Calculations on the reaction O-H* + HfCp(NMe2)3 → O-Hf(C5H5)(NMe2)2* + HNMe2 (HfCp(NMe2)3 = (cyclopentadienyl)tris(dimethylamido)hafnium) at a full inhibitor layer of HCOOH (bound by HCOOH + OH* → CHO2* + H2O; 4.1 per nm²), less one molecule per cell, on a-SiO2 slab with 4.1 surface OH per nm² (1.45 nm² supercell) with HSE06-D3(BJ)//r2SCAN+rVV10 (remark: not checked against measurements; from a constrained structure, not a true saddle; one patch of a glass that a learned potential made; other bonds change too; the slab has a lower form) yield an energy of the transition state with respect to the separated reactants of -1.51 eV and an increase in TS energy caused by the inhibitor, relative to the uninhibited surface, each at its best site of 0.15 eV.